Relaxed structures from a DFT study of Ni(dmap)2 adsorbed on Al/Ni-terminated NiAl(110) precovered with 1.2 dmap per nm²

They can include metastable forms and reference structures, such as a clean host or a free molecule. Learned potentials proposed many of the starting structures, and made any amorphous part.

A slab (Al56C20H48N4Ni57O4), relaxed in rev-vdW-DF2 with the first 56 atoms held:
189
Lattice="14.112 0 0 -4.704 11.6418 0 0 0 27.5" pbc="T T F"
Ni 0 0 6
Ni 7.056 0 6
Al 4.704 0.832 6
Al 11.76 0.832 6
Ni 2.352 1.663 6
Ni 9.408 1.663 6
Al 0 2.495 6
Al 7.056 2.495 6
Ni 4.704 3.326 6
Ni 11.76 3.326 6
Al 2.352 4.158 6
Al 9.408 4.158 6
Ni 0 4.989 6
Ni 7.056 4.989 6
Al -2.352 5.821 6
Al 4.704 5.821 6
Ni 2.352 6.652 6
Ni 9.408 6.652 6
Al 0 7.484 6
Al 7.056 7.484 6
Ni -2.352 8.316 6
Ni 4.704 8.316 6
Al 2.352 9.147 6
Al 9.408 9.147 6
Ni 0 9.979 6
Ni 7.056 9.979 6
Al -2.352 10.81 6
Al 4.704 10.81 6
Ni 3.528 0 8.037
Ni 10.584 0 8.037
Al 1.176 0.832 8.037
Al 8.232 0.832 8.037
Ni 5.88 1.663 8.037
Ni 12.936 1.663 8.037
Al 3.528 2.495 8.037
Al 10.584 2.495 8.037
Ni 1.176 3.326 8.037
Ni 8.232 3.326 8.037
Al -1.176 4.158 8.037
Al 5.88 4.158 8.037
Ni 3.528 4.989 8.037
Ni 10.584 4.989 8.037
Al 1.176 5.821 8.037
Al 8.232 5.821 8.037
Ni -1.176 6.652 8.037
Ni 5.88 6.652 8.037
Al 3.528 7.484 8.037
Al 10.584 7.484 8.037
Ni 1.176 8.316 8.037
Ni 8.232 8.316 8.037
Al -1.176 9.147 8.037
Al 5.88 9.147 8.037
Ni -3.528 9.979 8.037
Ni 3.528 9.979 8.037
Al 1.176 10.81 8.037
Al 8.232 10.81 8.037
Ni 7.042 0.009 10.016
Ni 2.369 1.683 10.039
Ni 4.705 3.338 10.048
Al 9.358 4.161 10.039
Ni 0.007 5.014 10.018
Ni 7.016 4.972 10.047
Ni 2.367 6.662 10.016
Ni 4.695 8.304 10.022
Al 2.353 9.158 10.043
Al 4.675 10.793 10.038
Ni 14.094 0.013 10.089
Al 11.757 0.834 10.099
Al 4.707 0.854 10.068
Ni 9.416 1.662 10.081
Al 0.011 2.509 10.067
Al 7.036 2.494 10.055
Ni 11.729 3.311 10.091
Al 2.357 4.166 10.064
Al -2.345 5.849 10.082
Al 4.702 5.813 10.061
Ni 9.429 6.664 10.081
Al 0.007 7.506 10.068
Al 7.044 7.47 10.054
Ni -2.337 8.345 10.149
Al 9.4 9.171 10.071
Ni -0.014 9.992 10.055
Ni 7.051 9.987 10.08
Al -2.351 10.836 10.056
Ni 10.501 4.942 11.922
Ni 5.769 11.532 11.945
Ni 3.532 0.037 11.983
Ni 5.865 1.748 12.017
Ni 13.04 1.667 12.008
Ni 8.105 3.333 11.999
Ni 1.206 3.369 12.005
Ni 3.564 4.997 11.993
Ni 5.839 6.604 11.996
Ni -1.065 6.689 12.008
Ni 8.179 8.313 11.981
Ni 1.214 8.364 11.965
Ni -3.495 10.036 11.98
Ni 3.489 9.974 11.998
Al 8.165 0.831 12.145
Al -1.133 4.184 12.07
Al 1.208 5.847 12.122
Al 8.178 5.821 12.127
Al 5.833 9.094 12.129
Al 1.18 10.862 12.128
Al 1.21 0.866 12.19
Al 3.535 2.524 12.212
Al 10.442 2.578 12.18
Al 3.526 7.494 12.166
Al 10.486 7.593 12.209
Al 8.221 10.763 12.333
Al -1.121 9.219 12.391
Al 5.829 4.195 12.817
O 11.376 1.601 13.409
O -2.578 6.88 13.518
H 2.966 5.029 14.324
H 7.91 4.988 14.581
H 7.977 2.69 14.729
H 0.253 7.284 14.742
H 1.164 8.801 14.721
N -0.933 9.039 14.713
H 5.719 10.728 14.719
N 7.835 10.94 14.746
H 6.452 0.989 14.79
C 11.459 1.587 14.829
O 5.93 4.385 14.754
H 0.061 10.901 14.786
H 13.546 1.128 14.86
C -2.436 6.997 14.922
H 6.637 9.218 14.895
H 8.968 9.186 14.89
H -1.702 11.005 14.853
H 10.891 3.658 15.041
H -2.99 9.057 14.989
H -4.203 10.698 14.966
H 12.65 3.39 15.06
C 0.273 8.307 15.138
C 12.609 0.685 15.245
H 10.498 1.19 15.217
H 3.998 6.169 15.223
H -1.599 6.337 15.222
C 6.6 10.277 15.195
C -0.836 10.427 15.202
H 2.126 3.103 15.332
C 3.134 5.497 15.306
H 10.153 5.517 15.293
C -2.142 8.44 15.315
C 8.982 10.207 15.294
C 11.681 2.984 15.398
C 7.226 4.575 15.352
H 9.558 7.184 15.378
H 2.231 6.071 15.59
C 10.408 6.531 15.627
C 7.738 3.181 15.689
C 6.656 0.99 15.871
H 1.819 0.812 16.037
Ni 4.957 3.305 16.02
H 7.638 0.51 16.054
H 6.818 6.552 16.099
H 0.336 8.289 16.245
H 8.649 3.194 16.315
N 3.405 4.453 16.304
H 6.509 10.337 16.299
H -0.786 10.447 16.308
H 5.866 0.446 16.401
H 12.663 0.67 16.355
N 6.663 2.384 16.363
C 2.279 3.478 16.359
H -2.063 8.508 16.422
H 8.946 10.181 16.403
H 11.665 2.965 16.5
C 7.144 5.577 16.495
H 1.352 3.987 16.695
H 10.544 6.524 16.721
O 4.057 2.038 16.993
H 8.126 5.704 16.975
C 1.82 1.119 17.093
C 2.71 2.342 17.278
H 6.42 5.255 17.258
H 0.784 1.339 17.399
H 4.362 5.884 17.526
C 3.591 5.111 17.622
H 2.192 0.283 17.703
C 6.867 2.364 17.833
H 2.643 5.593 17.929
H 7.805 1.826 18.067
H 6.939 3.388 18.217
H 6.012 1.857 18.295
H 2.605 2.676 18.339
H 3.894 4.382 18.382

A slab (Al56C20H48N4Ni57O4), relaxed in rev-vdW-DF2 with the first 56 atoms held:
189
Lattice="14.112 0 0 -4.704 11.6418 0 0 0 27.5" pbc="T T F"
Ni 0 0 6
Ni 7.056 0 6
Al 4.704 0.832 6
Al 11.76 0.832 6
Ni 2.352 1.663 6
Ni 9.408 1.663 6
Al 0 2.495 6
Al 7.056 2.495 6
Ni 4.704 3.326 6
Ni 11.76 3.326 6
Al 2.352 4.158 6
Al 9.408 4.158 6
Ni 0 4.989 6
Ni 7.056 4.989 6
Al -2.352 5.821 6
Al 4.704 5.821 6
Ni 2.352 6.652 6
Ni 9.408 6.652 6
Al 0 7.484 6
Al 7.056 7.484 6
Ni -2.352 8.316 6
Ni 4.704 8.316 6
Al 2.352 9.147 6
Al 9.408 9.147 6
Ni 0 9.979 6
Ni 7.056 9.979 6
Al -2.352 10.81 6
Al 4.704 10.81 6
Ni 3.528 0 8.037
Ni 10.584 0 8.037
Al 1.176 0.832 8.037
Al 8.232 0.832 8.037
Ni 5.88 1.663 8.037
Ni 12.936 1.663 8.037
Al 3.528 2.495 8.037
Al 10.584 2.495 8.037
Ni 1.176 3.326 8.037
Ni 8.232 3.326 8.037
Al -1.176 4.158 8.037
Al 5.88 4.158 8.037
Ni 3.528 4.989 8.037
Ni 10.584 4.989 8.037
Al 1.176 5.821 8.037
Al 8.232 5.821 8.037
Ni -1.176 6.652 8.037
Ni 5.88 6.652 8.037
Al 3.528 7.484 8.037
Al 10.584 7.484 8.037
Ni 1.176 8.316 8.037
Ni 8.232 8.316 8.037
Al -1.176 9.147 8.037
Al 5.88 9.147 8.037
Ni -3.528 9.979 8.037
Ni 3.528 9.979 8.037
Al 1.176 10.81 8.037
Al 8.232 10.81 8.037
Ni 7.056 0.01 10.02
Ni 2.348 1.661 10.033
Ni 9.404 1.667 10.046
Ni 11.755 3.317 10.015
Al -2.349 5.821 10.041
Al 4.703 5.827 10.037
Ni 9.407 6.641 10.03
Ni 4.702 8.33 10.017
Ni 7.058 9.973 10.036
Ni 9.403 11.631 10.038
Al 4.708 0.836 10.06
Al 11.755 0.825 10.067
Al -0.005 2.483 10.057
Al 7.056 2.502 10.075
Ni 4.728 3.343 10.055
Al 2.367 4.142 10.058
Al 9.39 4.154 10.08
Ni 0.016 5.003 10.105
Ni 2.33 6.655 10.089
Al 0 7.484 10.09
Al 7.054 7.483 10.059
Ni -2.33 8.32 10.099
Al 9.412 9.135 10.057
Al 2.36 9.164 10.056
Ni -0.015 9.963 10.088
Al -2.353 10.81 10.065
Al 4.706 10.818 10.069
Ni 7.039 4.975 10.151
Ni 5.842 6.645 11.94
Ni 3.526 0.009 11.983
Ni 12.946 1.626 11.993
Ni 5.88 1.714 11.996
Ni 8.256 3.223 12.016
Ni 1.167 3.288 11.983
Ni 3.596 5 11.979
Ni 10.622 4.984 11.952
Ni -1.281 6.641 11.992
Ni 8.218 8.332 11.992
Ni 1.227 8.427 11.979
Ni -3.539 9.979 11.978
Ni 3.547 9.985 12.002
Ni 5.883 11.624 12.004
Al 3.521 2.496 12.125
Al -1.195 4.093 12.139
Al 1.193 10.865 12.138
Al 1.185 0.814 12.188
Al 8.227 0.804 12.175
Al 10.613 2.465 12.158
Al 1.283 5.707 12.186
Al 8.249 5.885 12.179
Al 3.567 7.503 12.163
Al 10.542 7.474 12.169
Al 5.875 9.133 12.176
Al 8.23 10.805 12.171
Al -1.206 9.198 12.379
Al 5.845 4.158 12.683
O 0.417 6.799 13.379
O 7.61 4.711 13.525
N -1.1 9.003 14.687
C 0.34 6.888 14.806
H -1.793 7.024 14.783
H -3.215 8.892 14.827
H 0.95 9.546 14.833
H -2.547 10.539 14.841
H 3.527 3.164 14.908
N 5.459 4.02 14.927
H 9.986 4.918 14.854
H 7.25 9.565 14.851
H -0.206 10.898 14.892
H 12.136 0.125 14.981
H 4.872 1.991 14.962
H 9.448 3.227 14.995
C 7.835 4.682 14.957
H 3.932 5.466 15.018
H 5.56 6.149 14.996
H 1.257 4.952 15.15
H 1.226 7.459 15.146
H 3.472 10.512 15.103
H 7.058 2.7 15.193
H -0.521 4.918 15.15
C -0.947 7.61 15.186
C -2.389 9.514 15.204
C -0.027 9.863 15.222
H 8.779 0.535 15.265
C 4.519 2.962 15.34
C 9.244 4.257 15.327
H 7.654 5.709 15.324
C 4.953 5.327 15.399
H 12.29 2.528 15.532
C 6.789 3.725 15.5
C 0.358 5.508 15.456
H 7.052 0.163 15.65
H -0.223 1.759 15.563
H 8.493 8.547 15.633
C 7.476 8.97 15.745
C 3.391 11.433 15.695
H 6.735 8.166 15.835
C 12.221 0.44 16.051
C 12.912 1.797 16.072
H 3.276 8.634 16.171
H -1.028 7.624 16.293
H -2.384 9.498 16.312
H -0.024 9.822 16.328
H 4.433 2.932 16.443
H 9.371 4.306 16.421
H 9.246 10.727 16.352
H 4.958 5.367 16.505
O 10.948 0.524 16.646
H 6.755 3.769 16.607
H 0.359 5.598 16.553
C 8.288 11.02 16.822
N 7.398 9.821 16.955
H 13.046 2.144 17.109
Ni 5.593 10.505 17.061
N 3.789 11.191 17.102
C 3.527 8.774 17.253
H 9.044 1.55 17.415
O 4.917 8.826 17.44
H 1.896 10.269 17.484
H 3.347 6.661 17.684
C 2.966 10.111 17.72
H 7.324 1.167 17.832
H 8.482 11.399 17.838
C 8.371 0.809 17.863
H 1.823 7.562 17.887
C 2.915 7.611 18.028
H 8.788 8.624 18.03
C 7.758 9.014 18.138
H 7.045 8.185 18.224
H 3.105 10.177 18.811
H 8.668 0.635 18.904
H 7.696 9.638 19.038
H 3.131 7.717 19.103

A slab (Al56C20H48N4Ni57O4), relaxed in rev-vdW-DF2 with the first 56 atoms held:
189
Lattice="14.112 0 0 -4.704 11.6418 0 0 0 27.5" pbc="T T F"
Ni 0 0 6
Ni 7.056 0 6
Al 4.704 0.832 6
Al 11.76 0.832 6
Ni 2.352 1.663 6
Ni 9.408 1.663 6
Al 0 2.495 6
Al 7.056 2.495 6
Ni 4.704 3.326 6
Ni 11.76 3.326 6
Al 2.352 4.158 6
Al 9.408 4.158 6
Ni 0 4.989 6
Ni 7.056 4.989 6
Al -2.352 5.821 6
Al 4.704 5.821 6
Ni 2.352 6.652 6
Ni 9.408 6.652 6
Al 0 7.484 6
Al 7.056 7.484 6
Ni -2.352 8.316 6
Ni 4.704 8.316 6
Al 2.352 9.147 6
Al 9.408 9.147 6
Ni 0 9.979 6
Ni 7.056 9.979 6
Al -2.352 10.81 6
Al 4.704 10.81 6
Ni 3.528 0 8.037
Ni 10.584 0 8.037
Al 1.176 0.832 8.037
Al 8.232 0.832 8.037
Ni 5.88 1.663 8.037
Ni 12.936 1.663 8.037
Al 3.528 2.495 8.037
Al 10.584 2.495 8.037
Ni 1.176 3.326 8.037
Ni 8.232 3.326 8.037
Al -1.176 4.158 8.037
Al 5.88 4.158 8.037
Ni 3.528 4.989 8.037
Ni 10.584 4.989 8.037
Al 1.176 5.821 8.037
Al 8.232 5.821 8.037
Ni -1.176 6.652 8.037
Ni 5.88 6.652 8.037
Al 3.528 7.484 8.037
Al 10.584 7.484 8.037
Ni 1.176 8.316 8.037
Ni 8.232 8.316 8.037
Al -1.176 9.147 8.037
Al 5.88 9.147 8.037
Ni -3.528 9.979 8.037
Ni 3.528 9.979 8.037
Al 1.176 10.81 8.037
Al 8.232 10.81 8.037
Ni 2.328 1.653 10.007
Al 7.073 2.482 10.05
Ni 11.776 3.331 10.035
Ni -0.023 4.966 10.041
Ni 9.428 6.654 10.027
Al -0.018 7.454 10.044
Ni -2.356 8.305 10.024
Ni 7.07 10.002 10.028
Al -2.366 10.793 10.05
Al 4.719 10.832 10.041
Ni 9.399 11.639 10.035
Ni 7.051 0.003 10.131
Al 4.688 0.819 10.056
Al 11.761 0.845 10.072
Ni 9.405 1.673 10.063
Al -0.015 2.492 10.065
Ni 4.706 3.352 10.073
Al 2.328 4.145 10.06
Al 9.432 4.168 10.056
Ni 7.046 4.994 10.076
Al -2.343 5.81 10.061
Al 4.704 5.824 10.092
Ni 2.37 6.646 10.075
Al 7.081 7.505 10.055
Ni 4.706 8.301 10.068
Al 2.354 9.149 10.083
Al 9.411 9.151 10.069
Ni 0.005 9.97 10.092
Ni 5.87 1.653 11.937
Ni 1.126 8.259 11.932
Ni 3.589 10.037 11.938
Ni 10.568 0.025 12.001
Ni 12.949 1.694 12.005
Ni 1.112 3.3 11.995
Ni 8.27 3.334 11.958
Ni 3.407 4.963 11.982
Ni 10.669 4.984 12.006
Ni -1.201 6.586 12.008
Ni 5.947 6.763 11.963
Ni 8.269 8.332 12.011
Ni -3.532 9.979 12.004
Ni -1.224 11.6 11.955
Al 3.486 2.441 12.112
Al 1.125 5.792 12.137
Al 8.297 5.832 12.121
Al 5.916 9.195 12.122
Al 1.165 0.819 12.158
Al 10.616 2.508 12.154
Al 5.969 4.053 12.167
Al 10.597 7.488 12.159
Al -1.207 9.096 12.169
Al 8.227 10.828 12.188
Al 3.502 7.556 12.327
Al 1.162 10.787 12.364
Al 8.225 0.862 12.471
Al -1.185 4.138 12.808
O 5.168 5.18 13.367
O 1.233 10.612 14.131
H 1.02 3.461 14.341
H 6.044 1.695 14.435
H 10.283 5.402 14.403
H -0.254 1.52 14.641
H 8.152 3.104 14.608
N 3.662 7.408 14.606
O -0.94 4.052 14.734
H 2.988 5.43 14.716
H 2.183 8.94 14.732
H 4.661 9.253 14.669
H 3.861 0.595 14.828
N 7.986 1 14.767
C 5.108 5.341 14.786
H -1.715 6.521 14.839
H 1.556 7.29 14.781
H 5.733 7.859 14.774
H 9.69 2.26 14.876
H 11.713 1.032 15.024
H 5.004 11.474 15.031
H 5.982 5.95 15.086
C 3.811 6.037 15.132
C 2.379 7.934 15.125
C 4.763 8.254 15.102
C 6.559 1.064 15.185
C 8.627 2.272 15.154
H 4.389 3.329 15.181
C 0.308 3.488 15.198
H 3.459 10.61 15.208
H 6.15 3.553 15.348
C 1.104 11.381 15.287
C 10 5.6 15.448
C 3.984 11.54 15.433
C 5.178 4.018 15.524
H 9.546 6.609 15.505
C 4.34 0.012 15.632
C -0.004 2.054 15.574
H -0.904 10.699 15.717
H 9.271 4.848 15.766
H 1.084 5.365 15.916
C -1.982 6.626 15.9
H -2.48 7.602 16.048
C 11.999 0.918 16.08
H 0.845 1.536 16.054
H 1.535 10.796 16.132
H 6.506 1.561 16.174
H 8.553 2.424 16.249
Ni 11.99 3.757 16.234
H 3.701 6.071 16.236
H 2.402 7.943 16.234
H 4.736 8.315 16.209
H 7.807 11.586 16.199
C 0.906 4.351 16.3
N 11.21 5.535 16.298
H 8.723 0.051 16.531
N 12.904 2.023 16.465
H -1.072 6.58 16.512
H 4.248 0.559 16.586
H 1.867 3.932 16.642
H 5.066 4.178 16.609
H 11.115 0.959 16.727
H 0.225 4.437 17.162
O 10.908 3.33 17.645
C 10.839 5.684 17.738
H 9.118 4.383 17.784
C 13.307 1.825 17.88
H 10.213 6.588 17.869
H -0.329 0.834 17.985
H -0.088 2.598 18.178
C 10.162 4.396 18.179
H -2.337 5.811 18.305
H 12.416 1.896 18.511
C 10.08 4.283 19.697
H 9.627 3.32 19.972
H 11.089 4.327 20.137
H 9.466 5.089 20.128

A slab (Al56C20H48N4Ni57O4), relaxed in rev-vdW-DF2 with the first 56 atoms held:
189
Lattice="14.112 0 0 -4.704 11.6418 0 0 0 27.5" pbc="T T F"
Ni 0 0 6
Ni 7.056 0 6
Al 4.704 0.832 6
Al 11.76 0.832 6
Ni 2.352 1.663 6
Ni 9.408 1.663 6
Al 0 2.495 6
Al 7.056 2.495 6
Ni 4.704 3.326 6
Ni 11.76 3.326 6
Al 2.352 4.158 6
Al 9.408 4.158 6
Ni 0 4.989 6
Ni 7.056 4.989 6
Al -2.352 5.821 6
Al 4.704 5.821 6
Ni 2.352 6.652 6
Ni 9.408 6.652 6
Al 0 7.484 6
Al 7.056 7.484 6
Ni -2.352 8.316 6
Ni 4.704 8.316 6
Al 2.352 9.147 6
Al 9.408 9.147 6
Ni 0 9.979 6
Ni 7.056 9.979 6
Al -2.352 10.81 6
Al 4.704 10.81 6
Ni 3.528 0 8.037
Ni 10.584 0 8.037
Al 1.176 0.832 8.037
Al 8.232 0.832 8.037
Ni 5.88 1.663 8.037
Ni 12.936 1.663 8.037
Al 3.528 2.495 8.037
Al 10.584 2.495 8.037
Ni 1.176 3.326 8.037
Ni 8.232 3.326 8.037
Al -1.176 4.158 8.037
Al 5.88 4.158 8.037
Ni 3.528 4.989 8.037
Ni 10.584 4.989 8.037
Al 1.176 5.821 8.037
Al 8.232 5.821 8.037
Ni -1.176 6.652 8.037
Ni 5.88 6.652 8.037
Al 3.528 7.484 8.037
Al 10.584 7.484 8.037
Ni 1.176 8.316 8.037
Ni 8.232 8.316 8.037
Al -1.176 9.147 8.037
Al 5.88 9.147 8.037
Ni -3.528 9.979 8.037
Ni 3.528 9.979 8.037
Al 1.176 10.81 8.037
Al 8.232 10.81 8.037
Ni 7.047 0.004 10.05
Ni 9.38 1.645 10.015
Ni 4.699 3.332 10.022
Ni 0.022 5.014 10.018
Al 0.033 7.512 10.035
Ni 4.69 8.308 10.043
Ni 0.014 9.998 10.031
Ni 7.039 9.981 10.035
Al -2.336 10.822 10.04
Al 4.675 10.793 10.042
Ni 0.022 0.022 10.146
Al 4.702 0.842 10.06
Al 11.763 0.829 10.083
Ni 2.339 1.662 10.058
Al 0.006 2.5 10.069
Al 7.042 2.493 10.059
Ni 11.755 3.326 10.076
Al 2.356 4.166 10.06
Al 9.399 4.154 10.082
Ni 7.061 4.997 10.06
Al 4.7 5.819 10.059
Al 11.75 5.823 10.095
Ni 2.359 6.657 10.054
Al 7.04 7.476 10.055
Ni -2.348 8.293 10.066
Al 2.354 9.152 10.072
Al 9.406 9.162 10.054
Ni 9.395 6.647 10.154
Ni -1.03 6.718 11.93
Ni -3.468 10.04 11.941
Ni 5.788 11.601 11.94
Ni 3.52 0.02 11.985
Ni 5.867 1.661 12.002
Ni 12.896 1.787 11.997
Ni 1.209 3.31 11.985
Ni 8.172 3.321 11.987
Ni 10.572 4.888 12.027
Ni 3.529 5.008 11.998
Ni 5.85 6.658 11.988
Ni 1.194 8.337 12.008
Ni 8.193 8.299 11.954
Ni 3.51 9.983 12.007
Al 3.543 2.515 12.131
Al 10.507 2.471 12.129
Al -1.109 4.19 12.106
Al 5.848 4.156 12.148
Al 8.203 0.84 12.212
Al 1.208 5.816 12.214
Al 3.524 7.498 12.215
Al 10.549 7.628 12.195
Al 5.861 9.143 12.182
Al -1.151 9.19 12.158
Al 8.204 10.744 12.165
Al 1.168 10.821 12.195
Al 8.167 5.804 12.403
Al 1.208 0.856 12.608
O 13.478 0.363 13.471
O 10.844 6.385 13.485
N 8.288 5.844 14.71
H 8.695 7.931 14.745
H 11.074 0.41 14.768
H 9.756 4.357 14.815
H 6.259 5.251 14.831
C 13.239 0.476 14.895
N 1.54 0.975 14.856
H 3.537 1.666 14.86
H 11.756 2.051 14.853
H 2.292 2.949 14.928
H 7.442 3.91 14.861
C 10.78 6.239 14.895
H 6.99 7.486 14.853
H -3.46 10.509 14.906
H -1.778 11.045 14.916
H 0.399 8.928 14.999
H 0.04 2.41 15.083
H 12.179 4.589 15.055
H -1.179 6.2 15.095
H 4.973 9.588 15.116
C 11.864 1.021 15.23
C 7.239 4.931 15.215
C 9.586 5.362 15.242
C 7.997 7.207 15.189
C 2.563 1.946 15.289
H 10.662 7.247 15.34
H 8.631 11.097 15.312
C -2.777 11.269 15.313
C 0.234 1.375 15.416
H 3.106 5.422 15.418
C -2.048 5.618 15.433
H 0.819 11.112 15.442
H 6.942 1.444 15.458
H 4.527 7.399 15.496
C 0.014 8.788 16.019
H -1.064 9.037 16.046
H 6.389 9.452 16.224
C 5.314 9.708 16.154
H 11.718 1.023 16.323
H 7.224 4.944 16.322
H 9.51 5.267 16.345
H 8.055 7.248 16.296
H 0.172 7.744 16.312
H 2.64 1.957 16.393
H -2.77 11.223 16.42
H 0.262 1.358 16.523
C 6.757 1.56 16.538
C 3.245 5.29 16.504
H -2.054 5.592 16.535
H 5.144 10.746 16.459
C 0.688 11.088 16.537
C 4.615 7.402 16.596
H 5.878 2.213 16.678
H 4.112 4.627 16.673
H -0.304 11.505 16.792
H 2.349 4.799 16.912
H 5.597 6.981 16.883
H 7.63 2.052 16.991
O 2.291 7.441 17.006
N 4.523 8.827 17.038
Ni 2.642 9.242 16.989
N 0.76 9.654 16.957
O 2.993 11.042 17.043
C 6.547 0.194 17.185
C 3.433 6.644 17.182
H 6.312 0.358 18.266
H 3.623 6.461 18.269
C 0.229 9.463 18.325
H -0.848 9.717 18.35
C 4.989 8.993 18.433
H 6.064 8.736 18.505
H 0.371 8.413 18.606
H 4.836 10.039 18.726
H 0.769 10.106 19.03
H 4.415 8.34 19.101

A slab (Al56C20H48N4Ni57O4), relaxed in rev-vdW-DF2 with the first 56 atoms held:
189
Lattice="14.112 0 0 -4.704 11.6418 0 0 0 27.5" pbc="T T F"
Ni 0 0 6
Ni 7.056 0 6
Al 4.704 0.832 6
Al 11.76 0.832 6
Ni 2.352 1.663 6
Ni 9.408 1.663 6
Al 0 2.495 6
Al 7.056 2.495 6
Ni 4.704 3.326 6
Ni 11.76 3.326 6
Al 2.352 4.158 6
Al 9.408 4.158 6
Ni 0 4.989 6
Ni 7.056 4.989 6
Al -2.352 5.821 6
Al 4.704 5.821 6
Ni 2.352 6.652 6
Ni 9.408 6.652 6
Al 0 7.484 6
Al 7.056 7.484 6
Ni -2.352 8.316 6
Ni 4.704 8.316 6
Al 2.352 9.147 6
Al 9.408 9.147 6
Ni 0 9.979 6
Ni 7.056 9.979 6
Al -2.352 10.81 6
Al 4.704 10.81 6
Ni 3.528 0 8.037
Ni 10.584 0 8.037
Al 1.176 0.832 8.037
Al 8.232 0.832 8.037
Ni 5.88 1.663 8.037
Ni 12.936 1.663 8.037
Al 3.528 2.495 8.037
Al 10.584 2.495 8.037
Ni 1.176 3.326 8.037
Ni 8.232 3.326 8.037
Al -1.176 4.158 8.037
Al 5.88 4.158 8.037
Ni 3.528 4.989 8.037
Ni 10.584 4.989 8.037
Al 1.176 5.821 8.037
Al 8.232 5.821 8.037
Ni -1.176 6.652 8.037
Ni 5.88 6.652 8.037
Al 3.528 7.484 8.037
Al 10.584 7.484 8.037
Ni 1.176 8.316 8.037
Ni 8.232 8.316 8.037
Al -1.176 9.147 8.037
Al 5.88 9.147 8.037
Ni -3.528 9.979 8.037
Ni 3.528 9.979 8.037
Al 1.176 10.81 8.037
Al 8.232 10.81 8.037
Ni 7.056 0.011 10.02
Ni 2.348 1.662 10.033
Ni 9.404 1.668 10.045
Ni 11.755 3.318 10.015
Al -2.349 5.822 10.041
Al 4.702 5.827 10.037
Ni 9.406 6.642 10.031
Ni 4.703 8.331 10.017
Ni 7.058 9.974 10.036
Ni 9.403 11.631 10.039
Al 4.708 0.837 10.059
Al 11.755 0.825 10.067
Al -0.006 2.484 10.057
Al 7.056 2.503 10.075
Ni 4.727 3.344 10.055
Al 2.367 4.143 10.058
Al 9.39 4.155 10.08
Ni 0.015 5.003 10.105
Ni 2.33 6.656 10.088
Al 0 7.485 10.09
Al 7.054 7.484 10.059
Ni -2.33 8.32 10.099
Al 9.412 9.136 10.058
Al 2.361 9.165 10.055
Ni -0.015 9.963 10.088
Al -2.353 10.811 10.066
Al 4.707 10.819 10.069
Ni 7.039 4.976 10.151
Ni 5.843 6.647 11.94
Ni 3.526 0.01 11.983
Ni 12.945 1.627 11.992
Ni 5.88 1.716 11.996
Ni 8.255 3.226 12.015
Ni 1.166 3.29 11.982
Ni 3.595 5.001 11.978
Ni 10.621 4.984 11.953
Ni -1.282 6.643 11.993
Ni 8.218 8.334 11.993
Ni 1.229 8.428 11.977
Ni -3.539 9.979 11.979
Ni 3.546 9.987 12.001
Ni 5.882 11.626 12.004
Al 3.52 2.497 12.125
Al -1.196 4.093 12.139
Al 1.194 10.867 12.137
Al 1.185 0.815 12.188
Al 8.226 0.806 12.172
Al 10.612 2.466 12.158
Al 1.282 5.709 12.185
Al 8.248 5.886 12.181
Al 3.567 7.504 12.163
Al 10.541 7.475 12.17
Al 5.875 9.135 12.177
Al 8.23 10.806 12.174
Al -1.205 9.2 12.379
Al 5.843 4.16 12.683
O 0.414 6.798 13.377
O 7.608 4.711 13.526
N -1.089 9.008 14.685
C 0.338 6.886 14.804
H -1.794 7.035 14.783
H -3.204 8.911 14.83
H 0.965 9.54 14.827
H -2.527 10.554 14.84
H 3.512 3.193 14.903
N 5.451 4.032 14.925
H 9.983 4.902 14.859
H 7.315 9.479 14.856
H -0.184 10.899 14.889
H 12.234 0.029 14.989
H 4.846 2.009 14.969
H 9.436 3.213 14.99
C 7.831 4.677 14.958
H 3.934 5.49 15.016
H 5.566 6.161 14.977
H -0.533 4.92 15.147
H 1.245 4.945 15.147
H 1.227 7.452 15.145
H 3.522 10.524 15.075
H 8.866 0.533 15.245
H 7.04 2.7 15.192
C -0.944 7.615 15.185
C -2.375 9.528 15.204
C -0.01 9.863 15.217
C 4.5 2.985 15.34
C 9.236 4.243 15.329
H 7.656 5.705 15.328
C 4.957 5.346 15.392
H 12.436 2.429 15.527
C 6.778 3.727 15.5
C 0.349 5.505 15.453
H 7.129 0.197 15.622
H -0.095 1.626 15.595
H 8.513 8.43 15.668
C 3.46 11.445 15.67
H 6.74 8.097 15.831
C 7.505 8.881 15.756
C 12.311 0.347 16.059
C 13.03 1.689 16.083
H 3.275 8.652 16.135
H -1.025 7.631 16.292
H -2.366 9.514 16.311
H -0.006 9.821 16.324
H 4.41 2.961 16.444
H 9.363 4.286 16.423
H 9.301 10.599 16.395
H 4.969 5.395 16.497
O 11.031 0.461 16.634
H 6.743 3.771 16.607
H 0.35 5.595 16.551
C 8.341 10.913 16.846
N 7.423 9.734 16.964
Ni 5.633 10.459 17.046
H 13.152 2.04 17.121
N 3.847 11.19 17.078
C 3.524 8.78 17.22
H 9.15 1.534 17.397
O 4.914 8.796 17.414
H 1.931 10.315 17.448
H 3.282 6.67 17.636
C 2.995 10.129 17.689
C 8.458 0.809 17.841
H 7.42 1.192 17.808
H 1.784 7.614 17.842
H 8.524 11.29 17.864
C 2.878 7.63 17.986
H 8.77 8.509 18.063
H 7.015 8.107 18.227
C 7.747 8.92 18.153
H 3.13 10.188 18.781
H 8.747 0.625 18.883
H 3.094 7.723 19.062
H 7.682 9.547 19.051
